{"compound": "α-cristobalite SiO2(101) terminated by 4.9 non-geminal single silanol groups per nm²", "system": "reaction O-V(NMe2)3* → O-V(NMe2)(NMeCH2)* + HNMe2 (hydrogen transfer between ligands; following O-H* + V(NMe2)4 → O-V(NMe2)3* + HNMe2; the grafted V is bonded to one O of the surface), slab model with a 1.63 nm² lateral cell", "method": "rev-vdW-DF2//r²SCAN+rVV10", "remark": "not checked against measurements; the reference surface isn't in its lowest form", "desorption energy of the gaseous product [eV]": 0.92}
{"compound": "a Ga vacancy with added 3 H near the interface of Al2SiO5 on GaN(0001)", "system": "3.5 Å into the GaN from interface 1, the Ga face, (0001), of GaN against Al2SiO5", "method": "HISS", "remark": "one site in one model; includes a wider rearrangement of the stack; not checked against measurements", "binding energy (positive if bound) relative to 3 free H atoms (charge +1 before and after) [eV]": 12.85}
{"compound": "SrTiO3 in the amorphous state", "system": "reaction Ti-O + HF → Ti-F + H-O of one molecule with one Ti-O bond, at one 1.8 Å bond picked as typical, with the attacked Ti bonded to 4 O, and the leaving O to 1 Ti and 4 Sr at angles of 83°, 86°, 106° and 120° to the bond, in the product", "method": "r²SCAN+rVV10", "remark": "a learned potential made the glass; other bonds change too; the molecule falls apart with no barrier; the attacked bond doesn't fully break", "distance from the attacked Ti to the leaving O [Å]": 2.02, "distance from the attacked Ti to the molecule's F [Å]": 2.03, "distance from the molecule's F to the transferred H [Å]": 3.49, "distance from the leaving O to the transferred H [Å]": 0.98}
{"compound": "hydroxylated α-Al2O3(1-102), with 4.1 terminal OH and 4.1 bridging OH per nm²", "system": "etch step *Al + *OH + HF(g) + NH3(g) → *Al-F + H2O(g) + NH3(g) (HF turning OH into H2O, with NH3 as the proton's relay), 1.22 nm² cell", "method": "RPBE//r²SCAN+rVV10", "remark": "not checked against measurements", "co-adsorption energy of both molecules before reaction (negative if bound) [eV]": -1.44, "reaction energy (from the separated reactants to the separated products) [eV]": -0.30, "reaction energy (from the separated reactants to the separated products, at the best site found) [eV]": -0.61, "reaction energy (from the separated reactants to the adsorbed products, before desorption) [eV]": -1.90}
{"compound": "Cu", "space_group": "Fm-3m, no. 225", "system": "ordered alloy with Te substituting for 1 of 16 Cu atoms, neutral Im-3m Cu15Te cell, [110] uniaxial tensile loading, all other stresses relaxed to zero", "method": "DFT (r2SCAN)", "transverse strain (perpendicular to the load and to [001], at 1% tensile strain) [%]": 0.2, "transverse strain (perpendicular to the load and to [001], at 2.5% tensile strain) [%]": 0.4, "transverse strain (perpendicular to the load and to [001], at 5% tensile strain) [%]": 1.0, "transverse strain (perpendicular to the load and to [001], at 6.2% tensile strain) [%]": 1.4, "transverse strain (perpendicular to the load and to [001], at 7.5% tensile strain) [%]": 1.7, "transverse strain (perpendicular to the load and to [001], at 8.8% tensile strain) [%]": 2.1}
{"compound": "Ru", "space_group": "P63/mmc", "system": "ordered alloy with Y on 1 of 16 Ru sites, neutral Ru15Y cell of symmetry P-6m2, in tension along [0001], other stresses relaxed", "method": "DFT (r2SCAN)", "remark": "run without spin, though a magnetic state lies lower at the highest stress", "volume change (at 1% tensile strain) [%]": 0.5, "volume change (at 2.5% tensile strain) [%]": 1.3, "volume change (at 5% tensile strain) [%]": 2.7, "volume change (at 7.5% tensile strain) [%]": 4.2, "volume change (at 10% tensile strain) [%]": 5.7, "volume change (at 12.5% tensile strain) [%]": 7.2}
{"compound": "Si", "system": "F-Se pair (F_i–Se_Si), charge 0, spin 1/2, about Cs symmetry, nucleus: Si with 3 Si at 2.34 Å and 1 Se at 2.41 Å, 4.15 Å from the atom with the most spin", "method": "hybrid DFT (HSE06)", "remark": "probably depends on the cell's size; sensitive to the k-mesh", "net spin on the atom (in its Voronoi cell) [electrons]": 0.064, "net s spin on the atom (in its PAW sphere) [electrons]": 0.001, "net p spin on the atom (in its PAW sphere) [electrons]": 0.019, "net d spin on the atom (in its PAW sphere) [electrons]": 0.001}
{"compound": "bare Mo(110)", "system": "one impact of a neutral 25 eV Ne atom, incident along the normal, on a line that passes 0.87 Å from Mo at the top and 0.84 Å from Mo 2.1 Å below the top, slab at 0 K", "method": "r²SCAN molecular dynamics", "remark": "one trajectory, not a mean", "greatest depth of the Ne (below the host's highest atom, negative above it) [Å]": -0.83, "closest approach of the projectile to any Mo atom [Å]": 1.41, "greatest recoil energy of any of the slab's Mo atoms [eV]": 6.89}
{"compound": "W on Ga's site near the interface of amorphous Al2O3 on amorphous InGa3Zn2O8", "system": "0.6 Å into the amorphous InGa3Zn2O8 from interface 1, at a site bonded to 4 O", "method": "HISS", "remark": "one site in one model; one charge is only metastable; the glass itself may hold the carrier; includes a wider rearrangement of the stack; a lower state of another sort isn't counted; not converged with the cell's size", "transition level above valence band of amorphous InGa3Zn2O8 (+3/+2) [eV]": 3.95, "transition level above valence band of amorphous InGa3Zn2O8 (+3/+1) [eV]": 3.91}
{"compound": "ordered Mg0.5Zn0.5Se", "space_group": "P-4m2, no. 115", "system": "Rh dopant on a Zn site, ordered phase of the alloy", "method": "hybrid DFT (HSE06)", "remark": "less sure for a partly filled d or f shell; the host's gap may be too narrow", "transition level above valence band (+1/0) [eV]": 0.52, "transition level below conduction band (+1/0) [eV]": 2.42, "transition level above valence band (0/-1) [eV]": 2.17, "transition level below conduction band (0/-1) [eV]": 0.77}
{"compound": "the reaction RuH2(PF3)4* → RuH(PF3)4* + H* on Al-terminated RuAl(100) precovered with 13.6 H per nm²", "system": "1.61 nm² cell", "method": "harmonic transition-state theory on rev-vdW-DF2", "remark": "this method missed its lab check on clean surfaces' barriers; any barrier to entering the layer is left out; only an estimate, as no saddle converged; may be too fast, as any rise to the separated fragments isn't counted", "log10 of the reaction probability per collision from the gas (300 °C, if the layer doesn't block it)": 0.0}
{"compound": "W(110) with 0.9×10¹⁴ cm⁻² F adsorbed on the terrace", "system": "etch step *WOF + *F → WOF2(g) (the W is an adatom, and takes F from the terrace), periodic surface cell, 1.13 nm² in area", "method": "r²SCAN+rVV10", "remark": "not checked against measurements; a higher saddle may lie on the way", "activation barrier [eV]": 0.57, "reverse barrier (from the adsorbed products) [eV]": 0.20}
{"compound": "bixbyite In2O3", "space_group": "Ia-3, no. 206", "system": "N-Al pair (N_O–Al_In), charge +2, spin 1/2, on the In site with 6 O at a mean 2.19 Å, about C1 symmetry, nucleus: N with 1 O at 1.37 Å, 1 Al at 1.91 Å and 1 In at 2.53 Å, part of the defect and with the most spin", "method": "hybrid DFT (HSE06)", "net p spin on the atom (in its PAW sphere) [electrons]": 0.465}
{"compound": "Al-substituted diamond (Fd-3m, Al/(Al+C) = 1.56%, Al content 2.8×10²¹ cm⁻³)", "system": "periodic dopants in the neutral charge state, lattice vectors of the r2SCAN-relaxed undoped host, spin-orbit effects omitted", "method": "TASK on r²SCAN geometries", "remark": "not checked against measurements; its carriers are neither clearly free nor bound", "shift of the conduction band edge on doping (aligned at the host's cores) [eV]": 0.094, "spectral weight kept by the conduction band edge [%]": 92, "share of the conduction band edge on Al [%]": 1.9}
{"compound": "monoclinic ZrO2", "space_group": "P2_1/c, no. 14", "system": "Ti-Mg pair (Ti_Zr–Mg_Zr), charge -1, spin 1/2, about C1 symmetry, nucleus: Zr with 7 O at 2.03 to 2.26 Å, 2.21 Å from the atom with the most spin", "method": "DD-PBE0 on HSE06 geometries", "remark": "this charge is never the stable one; the isotropic part lacks core polarization", "axial ⁹¹Zr hyperfine coupling b (A∥ = a + 2b) [MHz]": 0.58}
{"compound": "an O vacancy near the interface of amorphous La2O3 on amorphous HfO2", "system": "4.9 Å into the amorphous La2O3 from interface 1, at a site bonded to 4 La", "method": "hybrid DFT (HSE06)", "remark": "one site in one model", "net spin moment (charge state -1) [μB]": 1, "shortest distance across the vacancy, La-La (charge state -1) [Å]": 3.75, "largest Hirshfeld spin of one atom, on La (charge state -1) [μB]": 0.27}